First-principles data

- gas-phase dissociative electron attachment e⁻ + CoCl(tmeda) → CoCl⁻ + tmeda, tmeda: tetramethylethylenediamine: ωB97M-V//ωB97X-D3(BJ) (remark: not checked against measurements) Eth (thermochemical, 0 K) 0.78 eV
- dissociative electron attachment to gas-phase SiCl2(OH)2 forming OH⁻ and SiCl2(OH): B2GP-PLYP-D3(BJ)//ωB97X-D3(BJ) (remark: not checked against measurements) Eth (thermochemical, 0 K) 3.86 eV
- gas-phase dissociative ionization e⁻ + Si(iBu)Cl2 → Si(iBu)Cl + Cl⁺ + 2 e⁻: CCSD(T)//ωB97X-D3(BJ) (remark: not checked against measurements) Eth (thermochemical, 0 K) 16.23 eV
- gas-phase dissociative electron attachment e⁻ + Ge(NHMe)4 → Ge(NHMe)3⁻ + NHMe: PBE0-D3(BJ)//ωB97X-D3(BJ) (remark: not checked against measurements) Eth (thermochemical, 0 K) 1.76 eV
- gas-phase dissociative ionization e⁻ + NiH(dmap) → Ni(dmap)⁺ + H + 2 e⁻, dmap: 1-dimethylamino-2-propoxo: ωB97M-V//ωB97X-D3(BJ) (remark: not checked against measurements) Eth (thermochemical, 0 K) 9.26 eV
- gas-phase ion-pair formation e⁻ + Ir(acac)(CO)2 → Ir(CO)2⁺ + acac⁻ + e⁻, acac: acetylacetonato: r2SCAN-D4//ωB97X-D3(BJ) (remark: not checked against measurements; a ground state's spin is unsure) Eth (thermochemical, 0 K) 10.50 eV
- gas-phase dissociative ionization e⁻ + TaCl(OEt) → Ta(OEt)⁺ + Cl + 2 e⁻: ωB97M-V//ωB97X-D3(BJ) (remark: not checked against measurements; a ground state's spin is unsure; spin-contaminated) Eth (thermochemical, 0 K) 11.98 eV
- gas-phase DEA reaction NbF5(PH3) + e⁻ → NbF4(PH3)⁻ + F: B2GP-PLYP-D3(BJ)//ωB97X-D3(BJ) (remark: not checked against measurements; a ground state's spin is unsure) Eth (thermochemical, 0 K) 4.17 eV
- gas-phase DEA reaction HCS + e⁻ → CH⁻ + S: PBE0-D3(BJ)//ωB97X-D3(BJ) (remark: not checked against measurements) Eth (thermochemical, 0 K) 4.78 eV
- Fe(CO)4⁻ + H2O channel of dissociative attachment to Fe(CO)4(OH2) in the gas phase: ωB97M-V//ωB97X-D3(BJ) (remark: not checked against measurements; the double hybrid and the other functionals disagree) Eth (thermochemical, 0 K) -1.59 eV
- the gas-phase dissociative electron attachment e⁻ + MoCl(OMe) → Mo(OMe) + Cl⁻: B2GP-PLYP-D3(BJ)//ωB97X-D3(BJ) (remark: not checked against measurements) Eth (thermochemical, 0 K) 0.86 eV
- the gas-phase dissociative electron attachment e⁻ + SnHBr3 → SnHBr2⁻ + Br: CCSD(T)//ωB97X-D3(BJ) (remark: not checked against measurements) Eth (thermochemical, 0 K) -0.18 eV
- gas-phase dissociative ionization e⁻ + dmp → CH2NMe2⁺ + C2H4 + 2 e⁻, parent molecule: 3-dimethylaminopropyl radical: B2GP-PLYP-D3(BJ)//ωB97X-D3(BJ) (remark: not checked against measurements) Eth (thermochemical, 0 K) 6.04 eV
- SiH3⁺ + Co(CO) + 2e⁻ fragmentation channel of gas-phase Co(SiH3)(CO) under electron impact: CCSD(T)//ωB97X-D3(BJ) (remark: not checked against measurements) Eth (thermochemical, 0 K) 10.75 eV
- electron-induced dipolar dissociation of gaseous WOF into F⁻ and WO⁺: ωB97M-V//ωB97X-D3(BJ) (remark: not checked against measurements) Eth (thermochemical, 0 K) 10.51 eV
- gas-phase ion-pair formation e⁻ + WCl5(OiPr) → WCl5⁻ + OiPr⁺ (rearranged) + e⁻: ωB97M-V//ωB97X-D3(BJ) (remark: not checked against measurements; far from the other functionals) Eth (thermochemical, 0 K) 4.72 eV
- dissociative attachment process e + CFBrI2 → F⁻ + CBrI2 in the gas phase: PBE0-D3(BJ)//ωB97X-D3(BJ) (remark: not checked against measurements) Eth (thermochemical, 0 K) 0.93 eV
- the gas-phase dissociative ionization e⁻ + Hf(OMe)4(PH3) → Hf(OMe)3(PH3)⁺ + OCH3 + 2 e⁻: r2SCAN-D4//ωB97X-D3(BJ) (remark: not checked against measurements) Eth (thermochemical, 0 K) 9.29 eV
- the gas-phase ion-pair formation e⁻ + WOCl → WO⁺ + Cl⁻ + e⁻: B2GP-PLYP-D3(BJ)//ωB97X-D3(BJ) (remark: not checked against measurements) Eth (thermochemical, 0 K) 8.84 eV
- process RuO3(g) + e⁻ → RuO2(g) + O⁺(g) + 2e⁻: PBE0-D3(BJ)//ωB97X-D3(BJ) (remark: not checked against measurements) Eth (thermochemical, 0 K) 17.99 eV
- gas-phase ion-pair formation e⁻ + ScH(OMe)2 → ScH(OMe)⁺ + OCH3⁻ + e⁻: PBE0-D3(BJ)//ωB97X-D3(BJ) (remark: not checked against measurements) Eth (thermochemical, 0 K) 9.55 eV
- gas-phase dissociative ionization e⁻ + MoCp(allyl)(CO)2 → MoCp(CO)2⁺ + allyl + 2 e⁻: r2SCAN-D4//ωB97X-D3(BJ) (remark: not checked against measurements; a ground state's spin is unsure) Eth (thermochemical, 0 K) 10.21 eV
- gas-phase dissociative electron attachment e⁻ + ZrF2(NMe2) → ZrF(NMe2)⁻ + F: B2GP-PLYP-D3(BJ)//ωB97X-D3(BJ) (remark: not checked against measurements) Eth (thermochemical, 0 K) 6.35 eV
- H⁻ + SiH3CH2SiH2⁺ (rearranged) ion-pair channel of gas-phase CH2(SiH3)2 under electron impact, parent molecule: 1,3-disilapropane: ωB97M-V//ωB97X-D3(BJ) (remark: not checked against measurements) Eth (thermochemical, 0 K) 9.68 eV
- dissociative attachment process e + TiO(OH) → O⁻ + Ti(OH) in the gas phase: ωB97M-V//ωB97X-D3(BJ) (remark: not checked against measurements; unsure, as CCSD(T) disagrees; a ground state's spin is unsure) Eth (thermochemical, 0 K) 5.35 eV
- gas-phase dissociative ionization e⁻ + Bi(OMe) → Bi + OCH3⁺ (rearranged) + 2 e⁻: ωB97M-V//ωB97X-D3(BJ) (remark: not checked against measurements) Eth (thermochemical, 0 K) 9.34 eV
- gas-phase ion-pair formation e⁻ + Sn(CH2SiMe3)Cl3 → Sn(CH2SiMe3)Cl2⁺ + Cl⁻ + e⁻: B2GP-PLYP-D3(BJ)//ωB97X-D3(BJ) (remark: not checked against measurements) Eth (thermochemical, 0 K) 7.52 eV
- gas-phase ion-pair formation e⁻ + SnCl2(NMe2) → SnCl2⁻ + NMe2⁺ + e⁻: B2GP-PLYP-D3(BJ)//ωB97X-D3(BJ) (remark: not checked against measurements; a ground state's spin is unsure; the ion is taken intact, though it has a lower isomer) Eth (thermochemical, 0 K) 8.31 eV
- gas-phase dissociative ionization e⁻ + GeH(OMe) → Ge(OMe)⁺ + H + 2 e⁻: CCSD(T)//ωB97X-D3(BJ) (remark: not checked against measurements) Eth (thermochemical, 0 K) 9.39 eV
- gas-phase dissociative ionization e⁻ + TaO(OMe) → TaO⁺ + OCH3 + 2 e⁻: r2SCAN-D4//ωB97X-D3(BJ) (remark: not checked against measurements) Eth (thermochemical, 0 K) 12.41 eV
- gas-phase dissociative ionization e⁻ + Si(OMe)(OEt) → Si(OMe)⁺ + OEt + 2 e⁻: PBE0-D3(BJ)//ωB97X-D3(BJ) (remark: not checked against measurements; a structure keeps a stray imaginary mode) Eth (thermochemical, 0 K) 10.85 eV
- the gas-phase dissociative ionization e⁻ + FeCp → Fe⁺ + Cp + 2 e⁻: ωB97M-V//ωB97X-D3(BJ) (remark: not checked against measurements; a ground state's spin is unsure) Eth (thermochemical, 0 K) 10.41 eV